DFT results

| formula | symmetry | theory | remark | result |
|---|---|---|---|---|
| DyTlTe₂ | R-3m | HSE06 | - | intrinsic thermopower at 600 K with a scattering rate proportional to the density of states 766 μV K⁻¹; intrinsic thermopower at 900 K with a scattering rate proportional to the density of states 506 μV K⁻¹ |
| Al₂BiSe₄ | P4/nnc | r2SCAN with spin–orbit coupling | - | intrinsic thermopower at 900 K with a scattering rate proportional to the density of states -312 μV K⁻¹ |
| Cu₇BaK₃S₆ | C2/m | HSE06 with spin–orbit coupling | - | intrinsic thermopower at 600 K with a scattering rate proportional to the density of states -637 μV K⁻¹; intrinsic thermopower at 900 K with a scattering rate proportional to the density of states -506 μV K⁻¹ |
| YPS | Pnma | HSE06 with spin–orbit coupling | - | intrinsic thermopower at 600 K with a scattering rate proportional to the density of states -754 μV K⁻¹; intrinsic thermopower at 900 K with a scattering rate proportional to the density of states -538 μV K⁻¹ |
| TiSn2O4 | P42/mbc | r2SCAN with spin–orbit coupling | The undoped crystal's own electrons and holes change the coefficient by 10 μV/K or more up to 10¹⁸ per cm³ at 900 K, and the second set's often at heavier doping and lower temperature too. Those values hang on the gap, and on giving electrons and holes the same relaxation time. r2SCAN usually makes a gap too narrow | intrinsic thermopower at 600 K with a scattering rate proportional to the density of states 224 μV K⁻¹; intrinsic thermopower at 900 K with a scattering rate proportional to the density of states 193 μV K⁻¹ |
| CdHgSe₂ | Cm | r2SCAN with spin–orbit coupling | The undoped crystal's own electrons and holes change the coefficient by 10 μV/K or more up to 10¹⁹ per cm³ at 300 K, up to 10¹⁹ at 600 K and up to 10²⁰ at 900 K, and the second set's often at heavier doping and lower temperature too. Those values, of which some even have their sign reversed, hang on the gap, and on giving electrons and holes the same relaxation time. r2SCAN usually makes a gap too narrow. HSE06 gives these bands a gap of 0.54 eV | intrinsic thermopower at 300 K with a scattering rate proportional to the density of states -90 μV K⁻¹; intrinsic thermopower at 600 K with a scattering rate proportional to the density of states -47 μV K⁻¹; intrinsic thermopower at 900 K with a scattering rate proportional to the density of states -38 μV K⁻¹ |
| Si₂TeSe₃ | Cm | r2SCAN with spin–orbit coupling | - | intrinsic thermopower at 900 K with a scattering rate proportional to the density of states -822 μV K⁻¹ |
| Bi₃AsS₆ | Cmc2₁ | HSE06 with spin–orbit coupling | - | intrinsic thermopower at 900 K with a scattering rate proportional to the density of states -142 μV K⁻¹ |
| silver phosphate (Ag₃PO₄) | Pmn2₁ | r2SCAN with spin–orbit coupling | The undoped crystal's own electrons and holes change the coefficient by 10 μV/K or more up to 10¹⁹ per cm³ at 600 K and up to 10²⁰ at 900 K, and the second set's often at heavier doping and lower temperature too. Those values, of which some even have their sign reversed, hang on the gap, and on giving electrons and holes the same relaxation time. r2SCAN usually makes a gap too narrow. HSE06 gives these bands a gap of 1.85 eV | intrinsic thermopower at 600 K with a scattering rate proportional to the density of states -523 μV K⁻¹; intrinsic thermopower at 900 K with a scattering rate proportional to the density of states -344 μV K⁻¹ |
| Ag9BS6 | P1 | HSE06 with spin–orbit coupling | - | intrinsic thermopower at 900 K with a scattering rate proportional to the density of states -622 μV K⁻¹ |
| GeSi7 | P-43m | HSE06 with spin–orbit coupling | - | intrinsic thermopower at 600 K with a scattering rate proportional to the density of states -267 μV K⁻¹; intrinsic thermopower at 900 K with a scattering rate proportional to the density of states -99 μV K⁻¹ |
| AgCd2InS4 | I-42m | r2SCAN with spin–orbit coupling | The undoped crystal's own electrons and holes change the coefficient by 10 μV/K or more up to 10¹⁸ per cm³ at 900 K, and the second set's often at heavier doping and lower temperature too. Those values hang on the gap, and on giving electrons and holes the same relaxation time. r2SCAN usually makes a gap too narrow. HSE06 gives these bands a gap of 1.77 eV | intrinsic thermopower at 600 K with a scattering rate proportional to the density of states -939 μV K⁻¹; intrinsic thermopower at 900 K with a scattering rate proportional to the density of states -613 μV K⁻¹ |
| Cd₂OTe | I-42d | r2SCAN with spin–orbit coupling | The undoped crystal's own electrons and holes change the coefficient by 10 μV/K or more up to 10²⁰ per cm³ at 300 K, up to 10²⁰ at 600 K and up to 10²¹ at 900 K, and the second set's often at heavier doping and lower temperature too. Those values, of which some even have their sign reversed, hang on the gap, and on giving electrons and holes the same relaxation time. r2SCAN usually makes a gap too narrow. HSE06 gives these bands a gap of 0.41 eV | intrinsic thermopower at 300 K with a scattering rate proportional to the density of states -45 μV K⁻¹; intrinsic thermopower at 600 K with a scattering rate proportional to the density of states -35 μV K⁻¹; intrinsic thermopower at 900 K with a scattering rate proportional to the density of states -32 μV K⁻¹ |
| AgBO2 | Cc | r2SCAN with spin–orbit coupling | - | intrinsic thermopower at 900 K with a scattering rate proportional to the density of states -654 μV K⁻¹ |
| AgSr₂SbO₆ | P2₁/c | r2SCAN with spin–orbit coupling | The undoped crystal's own electrons and holes change the coefficient by 10 μV/K or more up to 10¹⁸ per cm³ at 900 K, and the second set's often at heavier doping and lower temperature too. Those values hang on the gap, and on giving electrons and holes the same relaxation time. r2SCAN usually makes a gap too narrow. HSE06 gives these bands a gap of 2.50 eV | intrinsic thermopower at 900 K with a scattering rate proportional to the density of states -324 μV K⁻¹ |
| alpha-zirconium nitride iodide | Pmmn | r2SCAN with spin–orbit coupling | - | intrinsic thermopower at 900 K with a scattering rate proportional to the density of states -289 μV K⁻¹ |